DFT results

Compound & System & Functional & Remark & Enthalpy at 298 K relative to the separated reactants [kJ/mol] \\
\hline
reactant complex of the gas-phase ligand exchange SiH3N(CH3)2 + AlH3 → SiH4 + AlH2(N(CH3)2) & singlet & PBE0-D3(BJ)//ωB97X-D3(BJ) & not checked against measurements & -113.5 \\
the product complex of the gas-phase reaction Ru(EtCp)(dmpd) + Si(NH2)4 → Ru(NHSi(NH2)3)(dmpd) + EtCpH & singlet; second reactant: a molecular model of an amino group; surface modeled: silicon nitride; EtCpH: 1-ethylcyclopentadiene, dmpd: 2,4-dimethylpentadienyl & ωB97M-V//ωB97X-D3(BJ) & not checked against measurements & 123.9 \\
the reactant complex of the gas-phase reaction MoOCl4 + SiF(OSiH3)3 → MoOCl3F + SiCl(OSiH3)3 & singlet; second reactant: a molecular model of a fluoride; surface modeled: silica & r²SCAN-D4//ωB97X-D3(BJ) & not checked against measurements & -42.8 \\
the product complex of the gas-phase reaction Si(CH3)3(OCH3) + Si(NH2)4 → Si(CH3)3(NHSi(NH2)3) + CH3OH & singlet; second reactant: a molecular model of an amino group; surface modeled: silicon nitride & ωB97M-V//ωB97X-D3(BJ) & not checked against measurements & 6.7 \\
the reactant complex of the gas-phase oxidative addition PtCl2(CO)2 + N2H4 → Pt(NH2)2Cl2(CO)2 & singlet & PBE0-D3(BJ)//ωB97X-D3(BJ) & not checked against measurements & -28.2 \\
the reactant complex of the gas-phase addition MoOCl4 + BH3 → MoH(BH2O)Cl4 & singlet & PBE0-D3(BJ)//ωB97X-D3(BJ) & not checked against measurements & -51.7 \\
the reactant complex of the gas-phase oxidative addition PtCl2(CO) + HCl → PtHCl3(CO) & singlet & r²SCAN-D4//ωB97X-D3(BJ) & not checked against measurements & -80.5 \\
the reactant complex of the gas-phase reaction Al(CH3)3 + Si(OH)(OSiH3)3 → Al(OSi(OSiH3)3)(CH3)2 + CH4 & singlet; second reactant: a molecular model of a lone silanol; surface modeled: silica & ωB97M-V//ωB97X-D3(BJ) & not checked against measurements & -75.3 \\
the reactant complex of the gas-phase reaction Mo(CO)5 + Si(NH2)4 → MoH(NHSi(NH2)3)(CO)5 & singlet; second reactant: a molecular model of an amino group; surface modeled: silicon nitride & PBE0-D3(BJ)//ωB97X-D3(BJ) & not checked against measurements & -129.8 \\
product complex (PC) for the ligand exchange TaCl$_{5}$(g) + Al(CH$_{3}$)$_{3}$(g) → Ta(CH$_{3}$)Cl$_{4}$(g) + Al(CH$_{3}$)$_{2}$Cl(g) & singlet & r²SCAN-D4//ωB97X-D3(BJ) & not checked against measurements & -113.3 \\
reactant complex of the gas-phase protolysis Ir(MeCp)(cod) + HCOOH → Ir(HCOO)(cod) + MeCpH & singlet; MeCpH: 1-methylcyclopentadiene, cod: 1,5-cyclooctadiene & ωB97M-V//ωB97X-D3(BJ) & not checked against measurements & -37.8 \\
reactant complex of the gas-phase protolysis Ir(acac)(cod) + HCl → Ir(cod)Cl + Hacac & singlet; Hacac: acetylacetone (enol), acac: acetylacetonate, cod: 1,5-cyclooctadiene & r²SCAN-D4//ωB97X-D3(BJ) & not checked against measurements & -46.0 \\
the reactant complex of the gas-phase ligand exchange IrH(CO)4 + AlCl3 → IrCl(CO)4 + AlHCl2 & singlet & PW6B95-D3(BJ)//ωB97X-D3(BJ) & not checked against measurements & -68.5 \\
intermediate complex in the ligand exchange HfCl$_{4}$ + Al(CH$_{3}$)$_{3}$ → Hf(CH$_{3}$)Cl$_{3}$ + Al(CH$_{3}$)$_{2}$Cl in the gas phase & singlet, with both the old and the new bonds & r²SCAN-D4//ωB97X-D3(BJ) & not checked against measurements & -71.4 \\
Ga(C$_{2}$H$_{5}$)$_{3}$···H pre-reaction complex for gas-phase abstraction leading to Ga(C$_{2}$H$_{4}$)(C$_{2}$H$_{5}$)$_{2}$ + H$_{2}$ & doublet & PBE0-D3(BJ)//ωB97X-D3(BJ) & not checked against measurements & -74.1 \\
the product complex of the gas-phase protolysis Rh(CH2CHCH2)3 + CH3CH(CH3)OH → Rh(CH3CH(CH3)O)(CH2CHCH2)2 + CH3CHCH2 & singlet & PW6B95-D3(BJ)//ωB97X-D3(BJ) & not checked against measurements & 7.7 \\
reactant complex of the gas-phase reaction Si(CH3)3(N(CH3)2) + C6H5OH → Si(CH3)3(OC6H5) + HN(CH3)2 & singlet; second reactant: a molecular model of a phenolic hydroxyl; surface modeled: an oxidised carbon mask, or a resist & ωB97M-V//ωB97X-D3(BJ) & not checked against measurements & -38.9 \\
intermediate complex in the ligand exchange TiCl$_{4}$ + AlH$_{3}$ → TiHCl$_{3}$ + AlH$_{2}$Cl in the gas phase & singlet, with both the old and the new bonds & r²SCAN-D4//ωB97X-D3(BJ) & not checked against measurements & -77.9 \\
product complex (PC) for the ligand exchange Rh(CH$_{2}$CHCH$_{2}$)(CO)$_{2}$(g) + SiH$_{2}$Cl$_{2}$(g) → RhCl(CO)$_{2}$(g) + SiH$_{2}$ClCH$_{2}$CHCH$_{2}$(g) & singlet & ωB97M-V//ωB97X-D3(BJ) & not checked against measurements & -7.9 \\
initial complex formed between RhCl(CO)$_{2}$ and CH$_{3}$OH in the gas phase before protolytic cleavage to Rh(CH$_{3}$O)(CO)$_{2}$ and HCl & singlet & r²SCAN-D4//ωB97X-D3(BJ) & not checked against measurements & -120.3 \\
encounter complex for gas-phase conversion of RhCl(CO)$_{2}$ and AlH$_{3}$ into RhH(CO)$_{2}$ and AlH$_{2}$Cl by ligand exchange & singlet & r²SCAN-D4//ωB97X-D3(BJ) & not checked against measurements & -151.6 \\
encounter complex for gas-phase conversion of NbI$_{5}$ and AlH(CH$_{3}$)$_{2}$ into NbHI$_{4}$ and Al(CH$_{3}$)$_{2}$I by ligand exchange & singlet & r²SCAN-D4//ωB97X-D3(BJ) & not checked against measurements & -29.7 \\
WCl$_{5}$···HN(CH$_{3}$)$_{2}$ reactant complex on the gas-phase protonolysis pathway to W(N(CH$_{3}$)$_{2}$)Cl$_{4}$ + HCl & doublet & PW6B95-D3(BJ)//ωB97X-D3(BJ) & not checked against measurements; strong spin-orbit coupling is left out & -126.8 \\
the reactant complex of the gas-phase abstraction Ga(CH3)3 + OH → Ga(CH2)(CH3)2 + H2O & doublet & PBE0-D3(BJ)//ωB97X-D3(BJ) & not checked against measurements & -155.1 \\
the reactant complex of the gas-phase oxidative addition RhCl(PF3) + SiH2Cl2 → Rh(SiH2Cl)Cl2(PF3) & triplet & PBE0-D3(BJ)//ωB97X-D3(BJ) & not checked against measurements & -72.1 \\
product complex (PC) for the ligand exchange MoOF$_{4}$(g) + SiH(CH$_{3}$)$_{3}$(g) → MoH(O)F$_{3}$(g) + SiF(CH$_{3}$)$_{3}$(g) & singlet & PW6B95-D3(BJ)//ωB97X-D3(BJ) & not checked against measurements & -81.6 \\
the reactant complex of the gas-phase protolysis Zn(C2H5)2 + N2H4 → Zn(NH2NH)(C2H5) + C2H6 & singlet & PW6B95-D3(BJ)//ωB97X-D3(BJ) & not checked against measurements & -38.6 \\
the reactant complex of the gas-phase oxidative addition Ir(acac)(CO) + CH3OH → IrH(CH3O)(acac)(CO) & singlet; acac: acetylacetonate & PW6B95-D3(BJ)//ωB97X-D3(BJ) & not checked against measurements & -129.7 \\
reactant complex of the gas-phase abstraction Pt(MeCp)(CH3)3 + OH → Pt(MeCp)(CH2)(CH3)2 + H2O & doublet & PW6B95-D3(BJ)//ωB97X-D3(BJ) & not checked against measurements & -20.6 \\
prereaction complex for MoOCl$_{4}$(g) + Si(CH$_{3}$)(OSiH$_{3}$)$_{3}$(g) → MoO(CH$_{3}$)Cl$_{3}$(g) + SiCl(OSiH$_{3}$)$_{3}$(g) & singlet; second reactant: a molecular model of a methyl; surface modeled: a low-k organosilicate & ωB97M-V//ωB97X-D3(BJ) & not checked against measurements & -40.9 \\
initial complex formed between AlH(CH$_{3}$)$_{2}$ and HCOOH in the gas phase before protolytic cleavage to AlH(HCOO)(CH$_{3}$) and CH$_{4}$ & singlet & ωB97M-V//ωB97X-D3(BJ) & not checked against measurements & -81.9 \\
the reactant complex of the gas-phase ligand exchange ZnCl2 + AlH(CH3)2 → ZnHCl + Al(CH3)2Cl & singlet & ωB97M-V//ωB97X-D3(BJ) & not checked against measurements & -90.7 \\